Formula  Case  Method  Remark  Activation barrier relative to the adsorbed state [eV]  Energy of the TS referenced to the separated reactants [eV]  Eb,rev [eV]
bare α-quartz SiO2(0001), closed by siloxane bridges  etch step (*O)2SiF2 + H2O(g) → (*O)SiF2(OH) + *OH (H2O breaking the Si-O back bond; once the site has reacted with 2 HF), 1.44 nm² cell  rev-vdW-DF2//r2SCAN+rVV10  r2SCAN+rVV10 missed its lab check on barriers  0.95  0.69  0.84